crystal & symmetry & functional & magnetic moment [μB per atom] \\
\hline
rhombohedral CaTl$_{2}$Sb$_{2}$ & R$\bar{3}$m, no. 166 & r2SCAN & 0.0 \\
cubic Ba$_{4}$Ga$_{6}$As$_{12}$Te & I$\bar{4}$3m, no. 217 & r2SCAN+rVV10 & 0.0 \\